DFT results

[r2SCAN] tetragonal MgInBr2Cl in P4/mmm, #123, [110] axis strained uniaxially by +2%: volume per atom = 28.1 Å³ per atom
[AM05] orthorhombic TaRuAl in Cmcm, #63: volume per atom = 15.5 Å³ per atom